formula	symmetry	system	theory	result
MgCu4Bi	F-43m	-	DFT (r2SCAN)	average volume of magnesium atoms by Bader partitioning 6.2 Å³; average volume of copper atoms by Bader partitioning 15.0 Å³; average volume of bismuth atoms by Bader partitioning 25.6 Å³
AgB2AsO6	C2/c	-	r²SCAN+rVV10 shifted to the HSE06 gap	RI at 589 nm (vibration direction 47° from a) 1.76; b-axis refractive index at 589 nm 1.80; n (λ = 589 nm, E at 26° to c) 1.82
Y3In3Al2	No. 63	-	DFT (r2SCAN)	imaginary dielectric function ε2 (interband only) at 0.5 eV 63; imaginary dielectric function ε2 (interband only) at 0.75 eV 41; imaginary dielectric function ε2 (interband only) at 1 eV 31; imaginary dielectric function ε2 (interband only) at 1.25 eV 25; imaginary dielectric function ε2 (interband only) at 1.5 eV 21; imaginary dielectric function ε2 (interband only) at 2 eV 20
Y8Mg	Fmmm	-	DFT (r2SCAN)	worst-axis resistivity scaling figure of merit ρ0 × λ 43.7 ×10⁻¹⁶ Ω m²; current spin polarisation P 19 %
Ag2ZnAl	No. 8	-	DFT (r2SCAN)	absorption cross section per particle volume (C_abs/V) for a small sphere immersed in water, 400 to 700 nm 12 μm²/μm³; absorption cross section per particle volume (C_abs/V) for a small sphere immersed in water, 700 to 1350 nm 4.2 μm²/μm³
Cs2TiI4Cl2	No. 12	-	r²SCAN+rVV10	NN Ti–Cl separation 2.31 Å; NN Ti–I separation 2.78 Å; NN Cs–Cl separation 3.59 Å
NaNiPu2S4	No. 63	-	DFT (r2SCAN)	Vzz(Na) 0.21 ×10²¹ V/m²; ηQ(Na) 0.18; size of the Na NMR quadrupolar coupling CQ 0.535 MHz; highest nuclear quadrupole resonance frequency of sodium 0.269 MHz; Vzz(Ni) -3.64 ×10²¹ V/m²; ηQ(Ni) 0.75
Mg3AgZn8	R3m	-	DFT (r2SCAN)	real permittivity ε′ at 633 nm -23; Im(ε) at 633 nm 43
La2YIn9	No. 123	-	DFT (r2SCAN)	stiffness coefficient c11 91.5 GPa; stiffness coefficient c12 38.3 GPa; stiffness coefficient c13 39.0 GPa; stiffness coefficient c33 91.2 GPa; stiffness coefficient c44 32.7 GPa; stiffness coefficient c66 31.7 GPa
La2Zn6In	P-3m1	-	DFT (r2SCAN)	plasma energy 4.11 eV; root-mean-square Fermi velocity 4.95 ×10⁵ m/s; λ × ρ0 15.8 ×10⁻¹⁶ Ω m²; minimum plasma frequency 3.87 eV; maximum plasma energy ħω_p 4.55 eV; resistivity scaling figure of merit ρλ for the best axis 12.4 ×10⁻¹⁶ Ω m²
Na4Pu3HfTe8	No. 166	-	r²SCAN+rVV10	Vzz(Hf) -3.63 ×10²¹ V/m²; ηQ(Hf) 0.00; size of the Hf NMR quadrupolar coupling CQ 296 MHz; highest nuclear quadrupole resonance frequency of hafnium 63.5 MHz
HgZnF5	No. 15	-	DFT (r2SCAN)	imaginary dielectric function ε2 (interband only) at 3 eV 0.57; imaginary dielectric function ε2 (interband only) at 5 eV 0.27
CsZn2UCl8	No. 148	-	hybrid DFT (HSE06)	computed bandgap energy 3.23 eV
Ti2GeO6	No. 72	-	DFT (r2SCAN)	computed Eg^dir 4.43 eV
CaZn2Ge2	I4/mmm	-	DFT (r2SCAN)	unscreened Drude ħω_p 4.04 eV; minimum unscreened plasma energy over polarizations 3.54 eV; position of the lowest plasmon resonance 14.25 eV; solar absorptance at zero transmittance 48 %; luminous transmittance T_lum for a 10 nm thin film 17 %; spectral extent of optical hyperbolicity 0.00 eV
VCr5Ir6	Immm	193Ir Mössbauer spectrum	DFT (r2SCAN)	average isomer shift relative to Ir metal 1.16 mm/s